Compound  Space group  System  observed  Method  Remark  Result
Na3VTe4  I-43m  -  -  HSE03  -  calculated smallest direct gap 0.724 eV
COS  R3m  -  -  DD-r2SCANH  -  calculated smallest direct gap 8.790 eV
C4H8N3O4As  P1  -  -  HSE06+D3(BJ)  -  calculated smallest direct gap 4.689 eV
magnesium tin beryllium selenide (Mg2SnBeSe4)  C2/m  -  -  r2SCAN meta-GGA  -  calculated smallest direct gap 1.660 eV
PbTiAs2O8  C2/m  fixed BaTiAs2O8 cell  -  HSE06 hybrid DFT  -  calculated smallest direct gap 4.324 eV; median energy of the optical transitions 8.578 eV
wurtzite InSb  P63mc  -2.4% uniaxial strain parallel to [0001]  unstrained InSb (zincblende, F-43m): band gap 0.18 eV (298 K)  HSE06 hybrid DFT  -  calculated smallest direct gap 0.431 eV; energy relative to the unstrained cell 5.282 meV/atom; uniaxial stress, positive in tension -2.048 GPa
Si  C2/m  (010) in-plane biaxial strain of +3.6%, no out-of-plane cell relaxation  unstrained Si (Fd-3m): smallest direct gap 3.4 eV (300 K)  DD-r2SCANH  -  calculated smallest direct gap 1.605 eV
NaHgPS4  I-4  -  -  HSE06 hybrid DFT  -  calculated smallest direct gap 3.593 eV; hole mass (harmonic mean over directions) 1.504 m_e
magnesium zinc telluride (MgZnTe2)  P3m1  -  -  DFT (PBEsol)  -  calculated smallest direct gap 1.461 eV
mercury zinc telluride (Hg2Zn5Te7)  I-4m2  -  -  HSE06 hybrid DFT  -  calculated smallest direct gap 1.179 eV; hole mass (harmonic mean over directions) 0.233 m_e
LiH2I  P21/m  -  -  HSE06+D3(BJ)  doubtful: the k-points may have missed a band edge, or a crossing of bands  calculated smallest direct gap 5.878 eV
Sc3GaSe3S3  R3  fixed Sc3InSe3S3 cell  -  PBE0  -  calculated smallest direct gap 2.897 eV